Calculated properties

atomic H adsorbed on Si-terminated C54-TiSi2(111) precovered with 5.9 I per nm², 1.36 nm² cell by rev-vdW-DF2 (remark: the surface itself rearranges; the layer has a lower arrangement that the search missed) => shortest adsorbate-to-substrate H–Si bond distance 1.51 Å
cubic BAs, diffusion of interstitial calcium, path: the lowest for long-range travel, charge +2 by r²SCAN (remark: not checked against measurements) => migration energy barrier 2.31 eV, migration volume ΔV_m = ∂E_m/∂P 3.1 Å³, strain derivative of the migration barrier for biaxial strain in the (001) plane (tensile positive) -42 meV/%, minimum strain derivative of the migration barrier over orientations, uniaxial stress along [110] (tensile strain positive) -120 meV/%, max. dE_m/dε over orientations (uniaxial stress ∥ [110], tensile ε > 0) 79 meV/%
Zn vacancy with added H near the interface of amorphous Al2O3 on ZnO(11-20), 2.3 Å into the ZnO from interface 1 by HISS (remark: one site in one model; not checked against measurements) => detachment energy of hydrogen as a free atom, with the charge state staying at +1 4.83 eV, detachment energy of hydrogen as a free atom, with the charge state staying at 0 5.42 eV, detachment energy of hydrogen as a free atom, with the charge state staying at -1 5.44 eV, binding energy relative to an isolated H atom with the Fermi level at midgap of ZnO (positive = bound) 5.41 eV, H removal energy referenced to the free atom at E_F = E_v + E_g of ZnO (positive if bound) 3.71 eV
Ir(111), with a quarter layer of O in fcc hollows (2×2), band of the rock of CH2 bonded to C and Ir (mixed with the skeletal bend at C bonded to three C and Ru; one mode per cell) at the reacting site after the step Ru(EtCp)2 → C14H17Ru* + H* (Ru(EtCp)2 dissociates at a C-H bond of an ethyl's CH3), 1.0 nm² cell by rev-vdW-DF2 (remark: not checked against measurements; the product may have lower forms) => infrared intensity per cell for polarization perpendicular to the surface 0.1 km/mol
one adsorbed Ni atom on a (111)-oriented Rh substrate compressed by 1.5% along both in-plane directions by transition-state theory on RPBE with PBEsol's prefactor (remark: not checked against measurements; functionals disagree on its spin; only a scale, as the barrier is under 3 kT) => Γ_hop per path in the easiest direction at 400 °C 2.1e+11 s⁻¹
CH on Si-precovered (3.9 nm⁻²), Si-terminated NbSi2(10-12), 1.53 nm² cell by RPBE//rev-vdW-DF2 (remark: the same calculation in rev-vdW-DF2 missed its lab check on clean surfaces; the surface itself rearranges; an adsorbed state may be short-lived; the search may have missed a lower arrangement of the layer) => E_f (vs. CH4(g), H2(g)) 1.21 eV, ΔE_ads relative to the clean surface (positive = weaker adsorption) 0.09 eV
removal of one chlorine atom from an isolated HfCl4(OH2) molecule to leave HfCl3(OH2) by CCSD(T)//ωB97X-D3(BJ) (remark: not checked against measurements) => bond strength (BDE, 0 K) 5.12 eV
Si(100)-(2×1) with a monolayer of hydrogen (one H on every dimerized Si), reaction Si-H* + Ta(NtBu)(NEt2)3 → Si-Ta(NtBu)(NEt2)2* + HNEt2 (ligand exchange on a hydrogen-ended surface), 1.18 nm² cell by HSE06-D3(BJ)//r²SCAN+rVV10 (remark: not checked against measurements; crowded by its periodic images) => E_a (from the adsorbed state) 0.74 eV, energy of the transition state with respect to the infinitely separated reactants -0.39 eV, reverse energy barrier from the product state before desorption 0.40 eV
one Ca atom on free-standing monolayer 1H-MoS2 with a 21.8° tilt boundary of pentagons and heptagons, with Mo-Mo bonds, where it lands by r²SCAN+rVV10 (remark: this method missed its lab check) => distance from the sheet's mid-plane 2.70 Å
bare monoclinic HfO2(-111), surface O atom (bonded to 2 Hf, and to Co of the adsorbate; 0.1 Å above the adsorbate-free surface's top heavy atom) beside reacted dicobalt hexacarbonyl tert-butylacetylene (rearranged), coverage 0.76 per nm² by r²SCAN on r²SCAN+rVV10 geometries (remark: other products may be lower) => atoms-in-molecules (AIM) charge on O in the ground state -1.23 e
amorphous oxide with a metal composition of In:Ga:Zn = 2:1:1, In atom (neighbours O at 2.10, 2.14, 2.15, 2.16 and 2.17 Å; nearest metal Zn at 3.14 Å; 3.8 Å from the defect) at interstitial H (charge +1; as a hydroxyl; nearest metals Zn at 2.5 Å, In at 2.6 Å, Zn at 2.7 Å, Ga at 2.9 Å and Zn at 2.9 Å) by r²SCAN (remark: such values missed their lab check, which had only other elements; a learned potential made the glass; includes a lasting rearrangement of the glass) => C_Q(¹¹⁵In) 168 MHz, asymmetry parameter of the nuclear quadrupole interaction 0.62
gas-phase ligand exchange PtH2(CH3)Cp + AlH3 → PtH3Cp + AlH2(CH3) by PBE0-D3(BJ) on a saddle from the learned potential OrbMol-v2 (remark: not checked against measurements; DFT didn't confirm this saddle) => transition-state energy without ZPE or thermal corrections vs. the free reactants (singlet route, step 2 of 2) -33.5 kJ mol⁻¹
C [Fd-3m], Se on C's site, charge +1, spin 1/2, about Cs symmetry by PBEsol on HSE06 geometries => combined contribution of all carbon atoms to the net spin magnetisation 0.77 electrons, combined contribution of all selenium atoms to the net spin magnetisation 0.23 electrons
the reaction NiCp(NO)* → Ni(NO)* + (Cp)* on Ni-terminated δ-Ni2Si(100) (axes b < a < c) precovered with 3.8 Cl per nm², 1.05 nm² cell by rev-vdW-DF2 (remark: this method missed its lab check on clean surfaces' barriers; the barrier may be too high, as the path starts above the reactants' lowest state; the layer rearranges into a higher form than its reference, and a lower one may exist) => TS energy vs. gas-phase reactant -1.30 eV, E_TS(covered) − E_TS(clean), both relative to the gas phase 0.55 eV
amorphous Ga-Zn oxide (Ga:Zn = 1:1), O atom (bonded to 2 Ga and 1 Zn; 2.93 Å from the defect) at interstitial H (charge -1; as a hydroxyl; nearest metals Zn at 2.4 Å, Ga at 2.5 Å, Ga at 2.6 Å, Zn at 2.6 Å and Ga at 2.9 Å) by HSE06 on r²SCAN geometries (remark: such values missed their lab check; a learned potential made the glass; metals trap two of the electrons) => ¹⁷O quadrupolar coupling constant C_Q 5.04 MHz
α-cristobalite SiO2(101) with 4.9 single silanols per nm², reaction O-MoCl4* + H2O2 → O-MoCl3(OOH)* + HCl (co-reactant's ligand exchange; following O-H* + MoCl5 → O-MoCl4* + HCl; the grafted Mo is bonded to one O of the surface), 1.63 nm² cell by transition-state theory on HSE06-D3(BJ)//r²SCAN+rVV10 (remark: r2SCAN+rVV10 missed its lab check on barriers; a lower path may exist; the products lie above the transition state; the saddle may be that of another motion) => decadic logarithm of the rate per available site in 1/s, from the gas phase over the barrier, at 1 Torr and 100 °C 1.4, decadic logarithm of the rate per available site in 1/s, from the gas phase over the barrier, at 1 Torr and 200 °C 1.4, decadic logarithm of the rate per available site in 1/s, from the gas phase over the barrier, at 1 Torr and 300 °C 1.4, decadic logarithm of the rate per available site in 1/s, from the gas phase over the barrier, at 1 Torr and 400 °C 1.5, log10 of the rate coefficient in s⁻¹ for crossing the barrier out of the adsorbed state at 100 °C 2.1, log10 of the rate coefficient in s⁻¹ for crossing the barrier out of the adsorbed state at 200 °C 4.6
V_As defect in the vicinity of the interface between Al2O3 and the In-terminated (001) surface of InAs, 8.2 Å into the InAs from interface 2, the lower cation-terminated (001) face of InAs against Al2O3, at a site bonded to 4 In by r²SCAN (remark: one site in one model; one charge is only metastable; the same calculation in HSE06 missed its lab check) => ε(+3/+2) − E_VBM, InAs 0.04 eV, ε(+3/+1) − E_VBM, InAs -0.23 eV, ε(+2/+1) − E_VBM, InAs -0.50 eV, ε(+1/0) − E_VBM, InAs 0.48 eV, ε(+1/-1) − E_VBM, InAs 0.40 eV, ε(0/-1) − E_VBM, InAs 0.32 eV
TiO2/HfO2 superlattice (rutile phase, (100) stacking), 7 and 1 cation planes in turn, stress-free, space group P2/m by DFT-LDA (remark: not checked against measurements; the rutile cell can't hold a distortion that may lower it) => calculated bandgap energy 1.91 eV
reaction Al(dmap)(CH3)2* → Al(CH3)2* + dmap* on Ni(111), dmap: 1-dimethylamino-2-propoxide by harmonic transition-state theory on rev-vdW-DF2 (remark: this method missed its lab check on barriers; a pose with a barely broken bond is lower; only an estimate, as no saddle converged; further bonds break past the saddle) => log10 of the forward rate constant in s⁻¹ at 200 °C 1.2, log10 of the forward rate constant in s⁻¹ at 300 °C 3.1, log10 of the forward rate constant in s⁻¹ at 400 °C 4.5
MgAl2O4 spinel [Fd-3m], platinum in an interstitial position by HSE (remark: a lower state may be missing; spin-orbit coupling matters here, and is left out; less sure for a partly filled d or f shell; the host's gap may be too narrow; this method missed its lab check) => double donor level (+2/+1) above E_v 3.07 eV, double donor level (+2/+1) below E_c 4.11 eV, donor level (+1/0) above E_v 3.44 eV, donor level (+1/0) below E_c 3.74 eV
amorphous In2O3 network, reaction In-O + NH3 → In-NH2 + H-O of one molecule with one In-O bond, at one 2.15 Å bond picked as typical, with the attacked In bonded to 5 O, and the leaving O to 4 In at angles of 99°, 102° and 107° to the bond by PBE0-D3(BJ) on r²SCAN+rVV10 geometries (remark: the same calculation in r2SCAN+rVV10 missed its lab check on reaction energies; a learned potential made the glass; other bonds change too; the search is unsure in glasses with a metal; the attacked bond doesn't fully break) => E(product) − E(empty glass) − E(free molecule) 1.13 eV
amorphous InGaZnO4 with 6.9 OH per nm², band of the bend of OH bonded to Ga and In (the higher in wavenumber of 2 such; one mode per cell) at the reacting site after the step O-H* + O-Si(SiCl3)Cl2* → (O)2Si(SiCl3)Cl* + HCl (earlier: Si2Cl6 binds at O-H and loses Cl as HCl; SiCl3 = trichlorosilyl), 1.2 nm² cell by GGA-PBEsol (remark: not checked against measurements; one small patch, and a learned potential made the glass; another conformer than in r2SCAN+rVV10; a dipole slope is far from the other methods'; the product may have lower forms; rough, from few k-points) => in-plane IR intensity per cell (x + y) 35 km/mol
2H-WSe2 [P63/mmc], Cl on Se's site next to Re on W's site, 2H polytype, at the measured lattice, charge 0, atom: Re with 5 Se at 2.44 to 2.51 Å and 1 Cl at 3.15 Å, part of the defect by PBEsol ΔSCF on r²SCAN geometries (remark: such values missed their lab check, which had only other elements; the frozen core may make Re's shifts too large) => ΔE_B(Re 4f) relative to Re_W (q = +1) -1.30 eV
layered hexagonal (held flat) AlN with C on 4.17% of the anion sites and O on 4.17% of the anion sites, stress-free, Al48C2N44O2 cell by GGA-PBEsol (remark: not checked against measurements) => energy relative to the wurtzite-type (B4) structure 171.7 meV per formula unit